DFT results

According to r2SCAN+rVV10, the band of the C-C stretch of CH3 bonded to C (the lower in wavenumber of 2 such; 2 modes per cell) at the reacting site after the step Si-H* + Ir(acac)3 → Si-Ir(acac)2* + Hacac on (2×1)-reconstructed Si(100) surface with each dimer atom capped by a single H (slab model with a cell area of 1.2 nm²) (remark: the product may have lower forms) has a harmonic wavenumber (intensity-weighted mean) of 964 cm-1 and a harmonic wavenumber with D in place of H of 875 cm-1.

According to r2SCAN+rVV10, a loss peak (mostly the antisymmetric C-H stretch of CH3 bonded to Si) in the infrared difference spectrum (after less before, reacting groups only, field normal to the surface, 20 cm-1 line width) of the step O-SiMe3* + WF6 → O-WF5* + SiMe3F (earlier: SiMe3(NMe2) binds at O-H and loses NMe2 as HNMe2) on alpha-cristobalite SiO₂ (101) surface carrying 4.9 × 10¹⁴ single silanols/cm² (slab model with a cell area of 1.6 nm²) (remark: such values missed their lab check in r2SCAN+rVV10; the product may have lower forms) has a harmonic wavenumber of 3097 cm-1.

At the RPBE at r2SCAN's lattice level, the Ga_As-O_As associate in GaAs (gallium(III) arsenide) (charge -1, Cs symmetry, local vibrational mode: the highest of 2 found about its light atoms) shows a harmonic wavenumber (64-site cell, one k-point) of 375 cm-1.

At the GGA-PBEsol level, the band of the umbrella of CH3 bonded to N (mixed with the antisymmetric deformation of CH3 bonded to N; 8 modes per cell) at the reacting site after the step Hf(NMe2)4 → Hf(NMe2)3* + NMe2* on bare Ge(100), with buckled dimers (p(2×2)) (1.3 nm² cell) (remark: another conformer than in r2SCAN+rVV10; the product may have lower forms) shows a harmonic wavenumber (intensity-weighted mean) of 1353 cm-1.

According to r2SCAN+rVV10, the band of the bend of CH bonded to two C and Ir (the 6th highest in wavenumber of 6 such; 3 modes per cell) at the reacting site after the step RuCp2 → Ru(C5H5)* + C5H5* on iridium(111) carrying a quarter monolayer of oxygen in fcc hollows, (2×2) (slab model with a cell area of 1.0 nm²) (remark: such values missed their lab check in r2SCAN+rVV10; the product may have lower forms) has a harmonic wavenumber (intensity-weighted mean) of 863 cm-1 and a harmonic wavenumber with D in place of H of 633 cm-1.

According to r2SCAN+rVV10, the band of the symmetric Hf-O stretch of O bonded to two Hf and Mo (mixed with the antisymmetric Mo-F stretch of F bonded to Hf and Mo; Hf-O stretch of OH bonded to two Hf; one mode per cell) at the reacting site before the step O-MoF5* + H2O → O-MoF4(OH)* + HF (earlier: MoF6 binds at O-H and loses F as HF) on hydroxylated (1̄11) face of monoclinic-phase HfO₂ with singly coordinated OH at 2.3 nm⁻² and bridging OH at 2.3 nm⁻² (slab model with a cell area of 1.3 nm²) (remark: such values missed their lab check in r2SCAN+rVV10; other bonds also changed, which the equation doesn't show; less sure, as it couples to atoms that were held) has a harmonic wavenumber of 433 cm-1 and a harmonic wavenumber with D in place of H of 431 cm-1.

According to RPBE at r2SCAN's lattice, the Al_Ga-Oᵢ associate in monoclinic InGaZnO₄ (IGZO) (P2/m) (Ga and Zn ordered in rows, charge -2, C1 symmetry, local vibrational mode: the 3rd highest of 3 found about its light atoms) (remark: its lab check passed, but had no case like this; the structure may be metastable in r2SCAN; may lie within the host's longitudinal optical band) has a harmonic wavenumber of 698 cm-1.

According to RPBE at r2SCAN's lattice, Al on La's site next to interstitial H in hexagonal La2O3 (P-3m1) (charge -1, Cs symmetry, local vibrational mode: the 2nd highest of 7) has a harmonic wavenumber (70-site cell, one k-point) of 885 cm-1.

According to RPBE, the C_S-N_S associate in 2H-tungsten disulphide (P6₃/mmc) (2H polytype, at the measured lattice, charge -1, C3v symmetry, local vibrational mode: the 3rd highest of 4, 2-fold degenerate) has a harmonic wavenumber of 640 cm-1.

According to HSE06 at r2SCAN's lattice, a N_O center in MgO (magnesia) (charge +4, Cs symmetry, local vibrational mode: the highest of 4) (remark: its lab check passed, but had no case like this) has a harmonic wavenumber of 1094 cm-1.

At the PBEsol at r2SCAN's lattice level, the C_O-Sr_Zr associate in monoclinic zirconium dioxide (P2₁/c) (charge +2, at a 3-fold site of O, C1 symmetry, local vibrational mode: the 2nd highest of 3, an asymmetric O-C-O stretch) (remark: its lab check passed, but had no case like this; the structure may be metastable in r2SCAN) shows a harmonic wavenumber of 1202 cm-1.

According to GGA-PBEsol, the band of the rock of CH3 bonded to N (mixed with the rock of CH3 bonded to C; the 3rd highest in wavenumber of 3 such; 2 modes per cell) at the reacting site after the step Hf(NEtMe)4 → Hf(NEtMe)3* + NEtMe* on bare β-Si3N4(0001) (1.5 nm² cell) (remark: such values missed their lab check in r2SCAN+rVV10; the product may have lower forms) has a harmonic wavenumber (intensity-weighted mean) of 1021 cm-1.

At the RPBE at r2SCAN's lattice level, In on Cd's site next to interstitial H in zinc-blende CdTe (F-43m) (charge 0, C3v symmetry, local vibrational mode: the 2nd highest of 3, a bend or wag of H across its bond to In, 2-fold degenerate) shows a harmonic wavenumber (64-site cell, one k-point) of 534 cm-1.

According to r2SCAN+rVV10, the band of the rock of CH3 bonded to Si (the 3rd highest in wavenumber of 3 such; one mode per cell) at the reacting site after the step SiMe3(NMe2) → SiMe3* + NMe2* on bare GaN(10-10) (1.0 nm² cell) (remark: the product may have lower forms) has a harmonic wavenumber of 649 cm-1 and a harmonic wavenumber with D in place of H of 489 cm-1.

According to GGA-PBEsol, the band of the antisymmetric Mo-O stretch of O bonded to two Al and Mo (mixed with the skeletal bend at Al bonded to six O; 2 modes per cell) at the reacting site after the step O-H* + (O)2MoF4* → (O)3MoF3* + HF (earlier: MoF6 binds at O-H and loses F as HF, then the grafted group loses F as HF to another O-H) on hydroxylated α-Al₂O₃(0001) surface with 15.3 bridging OH groups per nm² (slab model with a cell area of 1.4 nm²) (remark: such values missed their lab check in r2SCAN+rVV10; the product may have lower forms; less sure, as it couples to atoms that were held) has a harmonic wavenumber (intensity-weighted mean) of 727 cm-1.

According to r2SCAN+rVV10, the band of the symmetric Ru-C stretch of C bonded to two C and three Ru (mixed with the Ru-C stretch of CH bonded to two C and Ru; one mode per cell) at the reacting site after the step C5H5* → C5H4* + H* (earlier: Cp is adsorbed alone) on bare Ru(0001) (1.0 nm² cell) (remark: such values missed their lab check in r2SCAN+rVV10; the product may have lower forms) has a harmonic wavenumber of 411 cm-1 and a harmonic wavenumber with D in place of H of 399 cm-1.

At the RPBE at r2SCAN's lattice level, the Sb_Si-Oᵢ associate in zinc blende Si₀.₅Ge₀.₅ (an ordered alloy, charge -1, Cs symmetry, local vibrational mode: the 3rd highest of 8, mostly of atoms other than the defect's O) shows a harmonic wavenumber (64-site cell, one k-point) of 441 cm-1.

At the r2SCAN meta-GGA level, the Mg_In-P_In associate in InP (indium(III) phosphide) (charge -1, C1 symmetry, local vibrational mode: the 3rd highest of 14 found about its light atoms) (remark: further local modes may be missing) shows a harmonic wavenumber of 370 cm-1, a harmonic wavenumber (64-site cell, one k-point) of 374 cm-1 and a harmonic wavenumber (²⁶Mg in place of ²⁴Mg at the defect's Mg) of 364 cm-1.

According to HSE06 at r2SCAN's lattice, the S_C-Si_C associate in 4H-silicon carbide (4H polytype, charge 0, C1 symmetry, local vibrational mode: the 3rd highest of 3, in a phonon gap) (remark: its lab check passed, but had no case like this) has a harmonic wavenumber of 654 cm-1.